First-principles data

Calculations on the etch step SF6(g) → F (on 1 Zr) + F (on 2 Zr) + SF4 (on 1 Zr), where the SF4 is held only through its F, with no bond from its S to the surface (SF6 breaking its S-F bond) on clean (-111) facet of m-ZrO₂ (1.33 nm² cell) with transition-state theory on RPBE//r2SCAN+rVV10 (remark: not checked against measurements; its electronic state is in doubt; the path was followed in a higher electronic state) yield a log10 of the rate per vacant site in s⁻¹ for barrier crossing from the gas phase, 1 Torr and 25 °C of -19.2, a log10 of the rate per vacant site in s⁻¹ for barrier crossing from the gas phase, 1 Torr and 250 °C of -9.1 and a log10 of the rate per vacant site in s⁻¹ for barrier crossing from the gas phase, 1 Torr and 600 °C of -3.4.

With ωB97M-V/SMD//B3LYP-D4 with no outer waters, we obtain for the [MoOCl(OH)₂(H₂O)₂] species in an aqueous medium (distorted octahedral, doublet) a HOMO energy of -9.104 eV, an ε_LUMO (orbital may be diffuse) of -0.309 eV, a continuum solvation free energy ΔG_solv of -132.1 kJ mol⁻¹ and an electric dipole moment of 10.57 D.

Calculations on an Al atom (bonded to 5 O at 1.75 to 2.15 Å and 1 Cl at 2.26 Å; bonded to the added Cl; 2.9 Å into the amorphous Al2O3 from the interface) at an O vacancy with added Cl (charge +1; 5.2 Å into the amorphous Al2O3 from the interface) in a stack of a-Al₂O₃/a-InGaZnO₄ stack with HSE06 ΔSCF (remark: atoms' shifts narrowly missed their lab check; one small model of the interface; the frozen core made Al's shifts 12% off in test molecules) yield an Al 2p core-level shift relative to the same atom in the defect-free structure of 0.66 eV.

Calculations on a C atom (bonded to 2 O and C) of intact adsorbed CF3COOH on Mo(110)-(2×1) with 0.5 ML of O in threefold hollow sites (coverage 0.89 per nm²) with r2SCAN ΔSCF on r2SCAN+rVV10 geometries (remark: its lab check passed, but had no case like this; at best metastable, as a reacted form is lower) yield an E_B(C 1s) (E_F = 0, calibrated to one experimental line) of 287.58 eV.

With r2SCAN on r2SCAN+rVV10 geometries, we obtain for one CO molecule in hydrogenated amorphous silicon carbonitride (SiCN:H) with 21% H (modelled as Si46N32C26H28) (at one cell's bottleneck, centred 1.66 Å from the nearest atom of the undisturbed glass, closest contact C to H 1.96 Å) (remark: not checked against measurements; the glass is a bond-switching model; for the intact gas, which may also react with the glass; the gas reacts beyond the saddle) an energy barrier for permeation from the gas phase to the highest saddle point on the most favourable path through the glass of 1.68 eV and a migration energy E_m (deepest site to the peak of the lowest-barrier path across the glass) of 1.73 eV.

With r2SCAN+rVV10, we obtain for Al in place of Hf at the 180° domain wall on (010) in polar orthorhombic (Pca21) Hf0.5Zr0.5O2 (with the tetragonal pattern reversed and the polar layers in register, which is locally Pbca, cations ordered in planes that alternate along c, at +1% biaxial strain across the polar axis, charge -1, defect at (0, 0, 0) of the non-polar parent's cell, one defect per 53 Å² of wall, wall moving with oxygen crossing the cation plane) (remark: not checked against measurements) a domain-wall motion barrier without the defect, for the same wall area of 0.780 eV.

With RPBE//r2SCAN+rVV10, we obtain for the reaction La(acac)2* + Hacac(g) → La(acac)3* + H* (on O) at a top La atom (originally bonded to 6 O) on clean hexagonal La₂O₃(0001) surface (1.20 nm² cell) (remark: not checked against measurements; a state may be metastable; crowded by its periodic images) a reaction energy of ligand uptake of -0.35 eV.

With r²SCAN, we obtain for slip by [010] on (001) in TaP (I41md) (between atomic planes 1.90 Å apart) a magnitude of the slip vector of 3.323 Å.

With RPBE, we obtain for Si vacancy in W5Si3 (I4/mcm) (remark: the same calculation in r2SCAN missed its lab check on diffusion in compounds) an effective energy of formation of the defect at 300 °C, stoichiometric crystal of 0.57 eV.

With r2SCAN+rVV10//rev-vdW-DF2, we obtain for the decomposition of the NO adsorbate to N and O adatoms on silicon-terminated Mo₅Si₃(110) (remark: not checked against measurements) a Δ_rE for separately adsorbed species of -2.87 eV.

With CCSD(T)//ωB97X-D3(BJ), we obtain for the gas-phase dissociative electron attachment e⁻ + InH2(NMe3) → InH2⁻ + NMe3 (remark: not checked against measurements) a thermochemical threshold E_th(0 K) of -0.57 eV.

With r²SCAN, we obtain for an In atom (bonded to 4 O; to 5 O without the defect; 3.04 Å from the defect) at an O vacancy (charge 0; the missing O was bonded to 4 In; nearest metals In at 2.0 Å, In at 2.0 Å, In at 2.5 Å, In at 3.0 Å and Zn at 3.4 Å) in non-crystalline In–Ga–Zn oxide with [In]:[Ga]:[Zn] = 10:1:1 (remark: not checked against measurements; a learned potential made the glass; it may ionize in a larger cell; with the core hole its sign may differ) an In 1s binding energy shift without final-state effects, relative to the In average in the defect-free film of 0.42 eV and an initial-state In 1s core-level binding energy shift relative to the same atom in the defect-free structure of 0.06 eV.

Calculations on the decomposition of SiBrCH₃* to CH₃* + SiBr* on the Si-terminated (10-11) facet of hexagonal-phase MoSi₂ with rev-vdW-DF2 yield a carbon-silicon distance in the activated complex (bond being broken) of 2.20 Å, an abs(ν_imag) at the TS, rigid slab of 231 1/cm, a q_Bader(ads) at the TS of -0.31 e and a ZPE correction to the forward barrier of -0.04 eV.

Calculations on a surface O atom (bonded to 4 Mg, and to Mo of the adsorbate; 0.5 Å above the adsorbate-free surface's top heavy atom) beside intact adsorbed MoO2Cl2 on bare MgO(100) (coverage 0.71 per nm²) with r2SCAN+rVV10 (remark: a bond of the surface opens) yield a shortest O–Mg bond length of 2.19 Å, a largest bond length d(O–Mg) of 2.37 Å and a distance from surface O to the bonded Mo atom of the adsorbate of 1.97 Å.

Calculations on an O atom (bonded to 2 In and 1 Ga; 2.54 Å from the defect) at an O vacancy holding two H (charge 0; as two H on metals; the missing O was bonded to 1 In and 2 Ga; nearest metals Ga at 1.9 Å, In at 2.4 Å, In at 3.1 Å, Ga at 3.3 Å and Ga at 3.4 Å) in amorphous In-Ga oxide (In:Ga = 1:2) with r²SCAN (remark: such values missed their lab check; a learned potential made the glass; includes a lasting rearrangement of the glass) yield a ¹⁷O QCC (C_Q) of 3.74 MHz and a quadrupole asymmetry parameter η of 0.80.

With harmonic transition-state theory on optB88-vdW//rev-vdW-DF2, we obtain for the bond-breaking step that turns adsorbed AlCl₂F into adsorbed AlClF plus chlorine adatom on Al/Rh-terminated RhAl(110) (remark: the same calculation in rev-vdW-DF2 missed its lab check on barriers; the saddle has no imaginary mode on a rigid slab) a log10 of the forward rate constant in s⁻¹ at 200 °C of 11.1, a log10 of the forward rate constant in s⁻¹ at 300 °C of 11.5, a log10 of the forward rate constant in s⁻¹ at 400 °C of 11.7, a log10 of the backward rate constant in site⁻¹ s⁻¹ at 300 °C and unit coverages of 10.5 and a log10 of the fraction of gas-phase collisions with the surface that lead to reaction at 300 °C of 0.0.

With DD-PBE0 on HSE06 geometries, we obtain for a Ga_Al center in α-Al₂O₃ (charge -1, spin 1/2, about C3 symmetry, nucleus: Al with 6 O at 1.85 to 1.99 Å, 4.92 Å from the atom with the most spin, mean of 3 alike) (remark: this charge is never the stable one; the isotropic part lacks core polarization) an a_iso(²⁷Al) of 4.59 MHz and a ²⁷Al anisotropic hyperfine constant b (A∥ = a + 2b) of 0.20 MHz.

Calculations on an N dangling bond (backed by three Ga) near the interface of Si3N4 on the polar faces of GaN (0.9 Å into the GaN from interface 2, the N face, (000-1), of GaN against Si3N4, total charge 0, reaction: N-H + H′2 → N-H′ + HH′) with RPBE (remark: one path at one site in one model; not checked against measurements) yield a relative energy of the initial configuration (zero: neutral passivated defect alone + gaseous H₂) of 0.51 eV, a saddle-point energy measured from the neutral passivated site and a gas-phase H₂ molecule at infinite separation of 2.61 eV and an E_FS relative to isolated neutral passivated site + H₂(g) of 1.23 eV.

With r2SCAN-D4//ωB97X-D3(BJ), we obtain for the gas-phase dissociative electron attachment e⁻ + Si(OH)(OEt)2 → Si(OH)(OEt) + OEt⁻ (remark: not checked against measurements) a thermochemical threshold E_th(0 K) of 1.38 eV.

Calculations on the etch step *IrBr2 + *Br → IrBr3(g) (the Ir is an adatom, and takes Br from the terrace) on Br-covered Ir(111) (3.9 Br atoms per nm² on the terrace) (1.02 nm² cell) with rev-vdW-DF2//r2SCAN+rVV10 (remark: not checked against measurements; a higher saddle may lie on the way; its electronic state is in doubt; the open-shell product is less sure; the saddle may be that of another motion) yield an E_a,overall (largest rise from any state to a later one, incl. desorption) of 4.64 eV.

Calculations on the polar Pca2₁ phase of Hf₀.₅Zr₀.₅O₂ with 12.5 cat.% Te (stress-free, one quasi-random Hf14Zr14Te4O64 cell, uniform polarization reversal through the tetragonal structure) with LDA (remark: not checked against measurements; the tetragonal structure is distorted) yield a barrier height for polarization switching of 74.9 meV per formula unit, an energy difference between the reversed and initial states at fixed dopant positions of 1.5 meV per formula unit and a spontaneous polarization P_s (half the switched charge along c) of 47.3 μC cm⁻².

Calculations on an O atom (bonded to 2 Ga and 1 Zn; to 1 Ga and 2 Zn without the defect; 3.46 Å from the defect) at an O vacancy (charge +2; the missing O was bonded to 1 Ga and 3 Zn; nearest metals Ga at 2.5 Å, Zn at 2.6 Å, Zn at 2.7 Å, Zn at 2.8 Å and Ga at 3.6 Å) in a-Ga-Zn-O (cation ratio Ga:Zn = 1:1) with HSE06 on r2SCAN geometries (remark: such values missed their lab check; a learned potential made the glass; includes a lasting rearrangement of the glass) yield a ¹⁷O QCC (C_Q) of -4.94 MHz.

With rev-vdW-DF2//PBE0-D3(BJ), we obtain for the gas-phase reaction Al(CH3)BrCl → Al(CH3)Cl + Br (remark: not checked against measurements) a reaction enthalpy Δ_rH at T = 298 K of 407.2 kJ mol⁻¹.

Calculations on CH₃C(CH)CC(CH₂)CH₃* on Ru(10-11) with r2SCAN+rVV10//rev-vdW-DF2 (remark: the same calculation in rev-vdW-DF2 missed its lab check) yield an E_form using CH₄ gas and H₂ gas as references of 4.57 eV.

Calculations on electron-impact ion-pair formation from gas-phase CF₃COOH yielding CF₃CO⁺ and OH⁻ (parent molecule: trifluoroacetic acid) with ωB97M-V//ωB97X-D3(BJ) (remark: not checked against measurements) yield a thermochemical threshold E_th(0 K) of 11.51 eV.

Calculations on interstitial Li in wurtzite ZnO (P63mc) (charge +1, atom: Zn with 4 O at 1.90 to 2.05 Å and 1 Li at 2.40 Å, 2.4 Å from the defect) with r²SCAN yield a ground-state Bader charge of Zn of 1.25 e and a Bader charge difference Δq of Zn (defective minus pristine crystal) of -0.02 e.

With r2SCAN+rVV10//rev-vdW-DF2, we obtain for an adlayer of CO on Si-terminated NbSi2(10-12) (1.53 nm² cell) (remark: not checked against measurements) a mean adsorption energy per adsorbate at 9.8 per nm² (negative values mean binding) of -1.01 eV and a mean adsorption energy per adsorbate at 11.7 per nm² (negative values mean binding) of -0.86 eV.

Calculations on the gas-phase reaction YCl3(AsH3) → YCl3 + AsH3 with a collision-limit estimate on PBE0-D3(BJ) (remark: not checked against measurements) yield an upper-limit estimate of log10(k_∞ / s⁻¹) at T = 200 °C of 8.8, an upper-limit estimate of log10(k_∞ / s⁻¹) at T = 300 °C of 10.2 and an upper-limit estimate of log10(k_∞ / s⁻¹) at T = 400 °C of 11.2.

Calculations on Cl substituting for Al at the Σ3 (111)[1-10] symmetric tilt grain boundary in CsCl-type IrAl (one solute atom per 0.62 nm²) with RPBE (remark: not checked against measurements; the fracture surfaces are metastable) yield a change in ideal work of separation per segregant atom, Rice-Wang thermodynamic model, segregant remaining at its as-fractured site (negative if embrittling) of -3.03 eV.

Calculations on gaseous SnCl3(NCO) (name: trichloro(isocyanato)tin) with B2GP-PLYP-D3(BJ)//ωB97X-D3(BJ) (remark: not checked against measurements) yield a vertical ionization potential of 11.59 eV, an adiabatic IE of 10.93 eV, a vertical first electron affinity of 1.25 eV, an adiabatic electron affinity (EA_a) of 2.54 eV and a negative-ion vertical detachment energy of 3.87 eV.

Calculations on rock salt AlN with B on 16.7% of the cation sites (stress-free, one quasi-random Al40B8N48 cell) with LDA (remark: the same calculation in r2SCAN+rVV10 missed its lab check) yield an energy relative to the wurtzite-type (B4) structure of 318.8 meV per formula unit.

Calculations on Pd₅TlP (P4/mmm) (r2SCAN structure) with r2SCAN + Boltzmann transport with a constant mean free path (remark: this method missed its lab check; the mean Hall coefficient's sign depends on the scattering that is assumed; the bands' parts of the mean Hall coefficient nearly cancel, so unequal scattering could change even its sign) yield an ordinary low-field Hall coefficient R_H for B ∥ a at 295 K (negative for electrons) of -3.64 ×10⁻¹⁰ m³/C, a low-field ordinary Hall coefficient R_H at 295 K for B ∥ c of 6.03 ×10⁻¹⁰ m³/C and an ordinary Hall effect (OHE) coefficient averaged over orientations at 295 K (weak field, negative for electrons) of -0.417 ×10⁻¹⁰ m³/C.